Calculated properties

r²SCAN predicts that the Ga_{Zn}–O_{i} pair in InGaZnO4 in P2/m, #10 (Ga and Zn ordered in rows, charge -1, on the O site with 2 Ga at 1.89 to 1.90 Å and 2 Zn at 1.99 to 2.34 Å) has an atoms-in-molecules (AIM) charge of one gallium atom 1.2 Å from the defect's center of 1.99 e, an atoms-in-molecules (AIM) charge of one oxygen atom 1.2 Å from the defect's center of -1.31 e, an atoms-in-molecules (AIM) charge of one oxygen atom 1.3 Å from the defect's center of -1.29 e, an atoms-in-molecules (AIM) charge of one zinc atom 2.3 Å from the defect's center of 1.36 e, an O Bader charge (mean of 2 atoms, 2.5 Å from defect centre) of -1.30 e and an atoms-in-molecules (AIM) charge of one gallium atom 2.5 Å from the defect's center of 1.90 e. r²SCAN gives the P_{N}–H_{i} pair in GaN (charge +1) an atoms-in-molecules (AIM) charge of one gallium atom 1.7 Å from the defect's center of 1.33 e, an atoms-in-molecules (AIM) charge of one nitrogen atom 2.2 Å from the defect's center of -1.48 e, a partial charge q from Bader analysis of one Ga atom 2.5 Å away from the defect center, the lower in signed value of 2 types there of 1.46 e, a Bader charge on a single Ga atom at 2.5 Å from the defect centre, the higher of 2 distinct values there of 1.63 e, an atoms-in-molecules (AIM) charge of one gallium atom 2.6 Å from the defect's center of 1.46 e and a N Bader charge (mean of 4 atoms, 2.9 Å from defect centre) of -1.60 e. r²SCAN predicts that B on As's site in zinc-blende GaAs in F-43m (charge 0, atom: Ga with 1 B at 2.09 Å and 3 As at 2.49 to 2.51 Å, 2.1 Å from the defect) has a QTAIM atomic charge of Ga in the ground state of 0.60 e and a defect-induced change in the Bader charge on gallium of -0.07 e. r²SCAN gives H_{i} in beta-Ga2O3 (charge +1, atom: Ga with 4 O at 1.80 to 1.94 Å, 2.4 Å from the defect) a QTAIM atomic charge of Ga in the ground state of 1.91 e and a defect-induced change in the Bader charge on gallium of 0.00 e. r2SCAN on r2SCAN+rVV10 geometries predicts that a Ga atom (in C2H6Ga; bonded to 2 C, and to F of the surface) of reacted GaMe3 (split into C2H6Ga (on F) and CH3 (on Al)) on a-Al2O3 with F coverage of 7.2 nm⁻² (coverage 0.90 per nm²) (remark: one small patch, and a learned potential made the glass; the surface is metastable, as it has a lower form; other products may be lower) has a Q_Bader of Ga (ground state) of 1.40 e, a Ga Bader charge (core-hole state, incl. hole charge) of 1.70 e and a Bader electron gain ΔN of the adsorbate in response to core ionization (overestimates the transferred charge) of 0.14.